Computed values

Task: estimate the PBEsol on HSE06 geometries result for a pair made of nitrogen-site carbon and aluminum-site zirconium in AlN (charge -1, spin 1/2, about Cs symmetry, nucleus: Al with 4 N at 1.86 to 1.91 Å, 3.01 Å from the atom with the most spin).
Answer: quadrupole coupling constant CQ(²⁷Al) -2.20 MHz and site spin magnetisation (Voronoi-cell integration) 0.020 electrons